DFT results

With Boltzmann equation in PET-MAD (on a structure that the potential relaxed and DFT didn't), we obtain for AcNbO4 (space group I41/a) (temperature: 600) a free path beyond which half of the heat is carried at 600 K by the Boltzmann equation in a learned potential of 7.7 nm.